DFT results

| crystal | system | method | remark | reaction energy per molecule (from the uncoated surface and the gas, negative if favourable) [eV] |
|---|---|---|---|---|
| clean alpha-Al2O3 (0001) | ordered monolayer of the phosphonic acid C11H25O3P (R-PO(OH)2 → RPO3H* + H*, R = undecyl, H* on a surface anion), molecules packed at 5.11 per nm², 1 to a cell | BEEF-vdW on rev-vdW-DF2 geometries | not checked against measurements; protons moved, so the layer isn't quite the equation's product; includes a rearrangement of the surface | -3.34 |